the gas-phase dissociative electron attachment e⁻ + SnMe3(OSiH3) → SnMe2(OSiH3)⁻ + CH3 was studied in r²SCAN-D4//ωB97X-D3(BJ) (remark: not checked against measurements), where its thermochemical threshold energy at 0 K equals 0.53 eV.
1H-NbS₂ monolayer, free-standing, with one top-side S point vacancy and one Ta atom was studied in r²SCAN+rVV10 on rev-vdW-DF2 geometries (remark: not checked against measurements; noisy, as this method makes the sheet falsely magnetic), where its barrier to pass through the sheet from its deepest site equals 1.85 eV.